r2SCAN+rVV10//rev-vdW-DF2 predicts that the reaction Cu(hfac)(cod)* → Cu(cod)* + hfac* on Cu(111) (cod: 1,5-cyclooctadiene, hfac: hexafluoroacetylacetonate) (remark: the same calculation in rev-vdW-DF2 missed its lab check; no saddle was found on the path; the top lies below the separated reactants or products) has a ΔE_max of the proposed path vs. adsorbed reactant of -0.25 eV and an E_max(proposed path) − E(gas-phase reactant) of -1.69 eV.
r2SCAN+rVV10//rev-vdW-DF2 predicts that dissociation of adsorbed P2 into 2 adsorbed P atoms on Mo(321) (remark: the same calculation in rev-vdW-DF2 missed its lab check; no saddle, as the path falls straight to the products) has a ΔE_max of the proposed path vs. adsorbed reactant of 0.16 eV.
r2SCAN+rVV10//rev-vdW-DF2 predicts that the formation of 2 carbon adatoms from surface-bound C2 on the platinum (111) face (remark: the same calculation in rev-vdW-DF2 missed its lab check; no saddle, as the path falls straight to the products) has a ΔE_max of the proposed path vs. adsorbed reactant of 0.02 eV.
optB88-vdW//rev-vdW-DF2 predicts that Al(C2H5)F2* decomposition to AlF2* + C2H5* on an Al-terminated γ-TiAl(110) slab (remark: the same calculation in rev-vdW-DF2 missed its lab check; no saddle was found on the path) has a ΔE_max of the proposed path vs. adsorbed reactant of 0.57 eV and an E_max(proposed path) − E(gas-phase reactant) of -1.44 eV.
RPBE//rev-vdW-DF2 predicts that SiHF3* → SiF3* + H* on Rh(111) (remark: it probably has a faster way to split; no saddle was found on the path; the reactant is unbound in this method, so this means little; the top lies below the separated reactants or products) has a ΔE_max of the proposed path vs. adsorbed reactant of -0.03 eV.
rev-vdW-DF2 gives the reaction NO* → N* + O* on Si-terminated ZrSi2(021) (axes c < a < b) (remark: this method missed its lab check; the surface itself rearranges; no saddle was found on the path) a ΔE_max of the proposed path vs. adsorbed reactant of 0.18 eV.
RPBE//rev-vdW-DF2 predicts that the reaction Ta(NH)Cl3* → Ta(HCl)NCl2* on N-terminated ε-TaN(10-11) (remark: no saddle, and the path may rise further) has a ΔE_max of the proposed path vs. adsorbed reactant of 2.13 eV.
RPBE//rev-vdW-DF2 gives the reaction Al(acac)(CH3)2* → Al(acac)(CH3)* + CH3* on Al-terminated RuAl(100) (acac: acetylacetonate) (remark: no saddle, as the path falls straight to the products) a ΔE_max of the proposed path vs. adsorbed reactant of 0.52 eV and an E_max(proposed path) − E(gas-phase reactant) of -0.31 eV.